DFT results

Crystal	Space group	System	Theory	Result
C4H8N10O8	P-1, No. 2	at 2 gigapascals	DD-RSH-CAM	calculated smallest direct gap 5.440 eV
K2PdTe2	Cmc21, No. 36	-	revPBE0	calculated smallest direct gap 2.723 eV; median photon energy of the optical transitions 5.321 eV
MgSn3C4N8	R-3m, No. 166	-	DSH	calculated smallest direct gap 2.952 eV
BTe3O3F15	P63/m, No. 176	-3% (0001) biaxial strain	HSE06+D3	calculated smallest direct gap 6.539 eV; elastic strain energy 5.953 meV/atom; average in-plane stress (tensile positive) -1.746 GPa